First-principles data

When the reaction O-H* + SiMe3(NMe2) → O-SiMe3* + HNMe2 (SiMe3(NMe2) = (dimethylamino)trimethylsilane) on α-cristobalite SiO2(101) with 4.9 single silanols per nm² (1.63 nm² cell) is calculated with r2SCAN+rVV10, the length of the new Si-O bond in the product is 1.66 Å.